## Cs4Ac3YTe8 (C2/m)
r2SCAN results
theoretical density: 5.366 g/cm3
average nearest-neighbor distance ⟨d_NN⟩: 3.416 Å
unit-cell parameter a: 36.81 Å
b: 4.810 Å
c lattice constant: 8.335 Å
angle between the a and c axes of the conventional cell: 103.1 °

## Al3GaC3 (Pm)
r2SCAN results
theoretical density: 3.806 g/cm3
average nearest-neighbor distance ⟨d_NN⟩: 1.968 Å
unit-cell parameter a: 5.794 Å
b: 3.347 Å
c lattice constant: 8.621 Å
angle between the a and c axes of the conventional cell: 102.9 °

## Ba3Hg2P4 (C2/m)
PBEsol results
theoretical density: 6.464 g/cm3
average nearest-neighbor distance ⟨d_NN⟩: 2.743 Å
unit-cell parameter a: 16.64 Å
b: 4.478 Å
c lattice constant: 6.987 Å
angle between the a and c axes of the conventional cell: 112.4 °

## La8Sb5S3 (R-3m)
r2SCAN results
theoretical density: 5.965 g/cm3
average nearest-neighbor distance ⟨d_NN⟩: 3.125 Å
unit-cell parameter a: 8.953 Å
c lattice constant: 21.85 Å
mean bond length at the Sb site for 6-fold coordination: 3.206 Å

## HfTiTa2Si2 (Fmm2)
r2SCAN results
theoretical density: 10.39 g/cm3
average nearest-neighbor distance ⟨d_NN⟩: 2.673 Å
mean bond length at the Ti site for 5-fold coordination: 2.728 Å
mean bond length at the Hf site for 5-fold coordination: 2.727 Å

## AlGa3Sn4Te4 (Pm)
rVV10 results
theoretical density: 5.008 g/cm3
average nearest-neighbor distance ⟨d_NN⟩: 2.712 Å
unit-cell parameter a: 7.592 Å
b: 4.388 Å
c lattice constant: 12.42 Å
angle between the a and c axes of the conventional cell: 101.7 °

## Li2La4AgAuO4Se4 (I-42m)
HSE06 results
theoretical density: 6.715 g/cm3
average nearest-neighbor distance ⟨d_NN⟩: 2.519 Å
unit-cell parameter a: 5.807 Å
c lattice constant: 18.39 Å
mean bond length at the Ag site for 8-fold coordination: 2.784 Å
mean bond length at the Au site for 8-fold coordination: 2.782 Å

## HfZrSe10 (Amm2)
r2SCAN+D3(BJ) results
theoretical density: 5.616 g/cm3
average nearest-neighbor distance ⟨d_NN⟩: 2.540 Å
unit-cell parameter a: 12.34 Å
b: 3.692 Å
c lattice constant: 13.76 Å
mean bond length at the Zr site for 8-fold coordination: 2.739 Å

## Mn8GaGe3 (Amm2)
r2SCAN results
theoretical density: 6.504 g/cm3
average nearest-neighbor distance ⟨d_NN⟩: 2.574 Å
unit-cell parameter a: 5.320 Å
b: 5.313 Å
c lattice constant: 13.13 Å
mean bond length at the Ge site for 9-fold coordination: 2.633 Å

## AgNbSeS2 (Cmc21)
r2SCAN results
theoretical density: 5.927 g/cm3
average nearest-neighbor distance ⟨d_NN⟩: 2.529 Å
unit-cell parameter a: 3.445 Å
b: 14.04 Å
c lattice constant: 7.965 Å

## YScIn4N6 (C2/m)
r2SCAN results
theoretical density: 7.308 g/cm3
average nearest-neighbor distance ⟨d_NN⟩: 2.303 Å
unit-cell parameter a: 5.772 Å
b: 9.821 Å
c lattice constant: 5.767 Å
angle between the a and c axes of the conventional cell: 109.7 °

## Zr4Ta2Si4C (C2/m)
r2SCAN results
theoretical density: 6.870 g/cm3
average nearest-neighbor distance ⟨d_NN⟩: 2.401 Å
unit-cell parameter a: 6.477 Å
b: 10.79 Å
c lattice constant: 6.324 Å
angle between the a and c axes of the conventional cell: 111.5 °

## Sr2Pd2Si3Ge3 (C2)
r2SCAN results
theoretical density: 5.858 g/cm3
average nearest-neighbor distance ⟨d_NN⟩: 2.628 Å
unit-cell parameter a: 6.231 Å
b: 10.07 Å
c lattice constant: 6.237 Å
angle between the a and c axes of the conventional cell: 90.54 °

## Cu4AlGa3O8 (C2/m)
r2SCAN results
theoretical density: 5.994 g/cm3
average nearest-neighbor distance ⟨d_NN⟩: 1.885 Å
unit-cell parameter a: 23.42 Å
b: 2.939 Å
c lattice constant: 5.099 Å
angle between the a and c axes of the conventional cell: 102.5 °

## Nb2V3Ru3 (Cmmm)
r2SCAN results
theoretical density: 9.174 g/cm3
average nearest-neighbor distance ⟨d_NN⟩: 2.648 Å
unit-cell parameter a: 6.168 Å
b: 8.669 Å
c lattice constant: 4.346 Å
mean bond length at the V site for 8-fold coordination: 2.657 Å

## BaAu2SnSe4 (I222)
HSE06 results
theoretical density: 6.639 g/cm3
average nearest-neighbor distance ⟨d_NN⟩: 2.577 Å
unit-cell parameter a: 6.829 Å
b: 8.364 Å
c lattice constant: 8.459 Å
mean bond length at the Se site for 2-fold coordination: 2.499 Å

## SrCaIrPtSn4 (Amm2)
r2SCAN results
theoretical density: 8.689 g/cm3
average nearest-neighbor distance ⟨d_NN⟩: 2.844 Å
unit-cell parameter a: 7.666 Å
b: 4.367 Å
c lattice constant: 11.30 Å
mean bond length at the Sr site for 13-fold coordination: 3.449 Å

## Sr2MgP2 (Cmc21)
r2SCAN results
theoretical density: 3.222 g/cm3
average nearest-neighbor distance ⟨d_NN⟩: 2.769 Å
unit-cell parameter a: 4.334 Å
b: 16.42 Å
c lattice constant: 7.576 Å
mean bond length at the P site for 2-fold coordination: 2.650 Å

## W3SiO8 (C222)
PBEsol results
theoretical density: 9.257 g/cm3
average nearest-neighbor distance ⟨d_NN⟩: 1.849 Å
unit-cell parameter a: 5.498 Å
b: 8.305 Å
c lattice constant: 5.560 Å
mean bond length at the W site for 6-fold coordination: 2.024 Å

## La6CuAuAl6Si4 (P-62m)
r2SCAN results
theoretical density: 5.636 g/cm3
average nearest-neighbor distance ⟨d_NN⟩: 2.851 Å
unit-cell parameter a: 7.260 Å
c lattice constant: 8.830 Å
mean bond length at the Cu site for 9-fold coordination: 2.801 Å
mean bond length at the Au site for 9-fold coordination: 2.869 Å

## Fe3RuP4 (C2)
PBEsol results
theoretical density: 6.925 g/cm3
average nearest-neighbor distance ⟨d_NN⟩: 2.255 Å
unit-cell parameter a: 5.691 Å
b: 6.419 Å
c lattice constant: 5.693 Å
angle between the a and c axes of the conventional cell: 115.2 °

## Ti3Fe3As2P (P-6)
r2SCAN results
theoretical density: 7.034 g/cm3
average nearest-neighbor distance ⟨d_NN⟩: 2.374 Å
unit-cell parameter a: 6.043 Å
c lattice constant: 3.673 Å
mean bond length at the P site for 9-fold coordination: 2.438 Å
mean bond length at the As site for 9-fold coordination: 2.488 Å

## Ti2Ag3AuGa2 (P4mm)
r2SCAN results
theoretical density: 9.271 g/cm3
average nearest-neighbor distance ⟨d_NN⟩: 2.801 Å
unit-cell parameter a: 4.211 Å
c lattice constant: 7.633 Å
mean bond length at the Au site for 12-fold coordination: 2.879 Å
mean bond length at the Ag site for 12-fold coordination: 2.890 Å

## Fe3Pd2Pt2Ni2 (Cm)
r2SCAN results
theoretical density: 12.32 g/cm3
average nearest-neighbor distance ⟨d_NN⟩: 2.582 Å
unit-cell parameter a: 8.275 Å
b: 3.823 Å
c lattice constant: 7.915 Å
angle between the a and c axes of the conventional cell: 107.1 °

## Sr3CaCd4P6 (Cm)
HSE06 results
theoretical density: 4.631 g/cm3
average nearest-neighbor distance ⟨d_NN⟩: 2.684 Å
unit-cell parameter a: 16.12 Å
b: 4.317 Å
c lattice constant: 11.97 Å
angle between the a and c axes of the conventional cell: 126.1 °

## CaPbSn2TeS3 (C2/m)
r2SCAN results
theoretical density: 5.373 g/cm3
average nearest-neighbor distance ⟨d_NN⟩: 2.991 Å
unit-cell parameter a: 14.74 Å
b: 8.543 Å
c lattice constant: 8.514 Å
angle between the a and c axes of the conventional cell: 125.2 °

## Y5Bi4Sb (Immm)
r2SCAN results
theoretical density: 7.453 g/cm3
average nearest-neighbor distance ⟨d_NN⟩: 3.139 Å
unit-cell parameter a: 4.455 Å
b: 6.299 Å
c lattice constant: 22.27 Å
mean bond length at the Y site for 6-fold coordination: 3.150 Å

## Mg2AsP7 (P1)
HSE06 results
theoretical density: 2.828 g/cm3
average nearest-neighbor distance ⟨d_NN⟩: 2.274 Å
unit-cell parameter a: 5.128 Å
b: 5.193 Å
c lattice constant: 7.588 Å
mean bond length at the P site for 2-fold coordination: 2.187 Å

## InAu3Sb (Pmmn)
r2SCAN results
theoretical density: 12.82 g/cm3
average nearest-neighbor distance ⟨d_NN⟩: 2.808 Å
unit-cell parameter a: 3.930 Å
b: 5.638 Å
c lattice constant: 9.676 Å
mean bond length at the Sb site for 8-fold coordination: 2.973 Å

## ScInSi2O7 (C2)
PBEsol results
theoretical density: 4.197 g/cm3
average nearest-neighbor distance ⟨d_NN⟩: 1.720 Å
unit-cell parameter a: 6.571 Å
b: 8.582 Å
c lattice constant: 4.717 Å
angle between the a and c axes of the conventional cell: 102.7 °

## Hf3O (R-3c)
r2SCAN results
theoretical density: 13.47 g/cm3
average nearest-neighbor distance ⟨d_NN⟩: 2.235 Å
unit-cell parameter a: 5.558 Å
c lattice constant: 15.24 Å
mean bond length at the Hf site for 2-fold coordination: 2.235 Å

## CaCu3SiGe3O12 (R-3)
HSE06 results
theoretical density: 6.097 g/cm3
average nearest-neighbor distance ⟨d_NN⟩: 1.899 Å
unit-cell parameter a: 10.10 Å
c lattice constant: 6.190 Å
mean bond length at the Ge site for 6-fold coordination: 1.893 Å
mean bond length at the Si site for 6-fold coordination: 1.816 Å